{"compound": "ordered Mg0.5Cd0.5Se", "space_group": "R3m", "system": "neutral Se vacancy (V_{Se}) (next to 3 Cd and 1 Mg), 28-atom cell, μi = μi(pure element)", "method": "PBE+D3", "remark": "doubtful: it includes the strain energy of another functional's geometry", "formation energy [eV]": 2.78}
{"compound": "RuCuAl", "space_group": "Fmmm", "system": "neutral Ru-on-Al antisite, 24-atom cell, from the pure elements", "method": "PET-MAD-S 1.6 (machine-learned potential)", "formation energy [eV]": 1.03}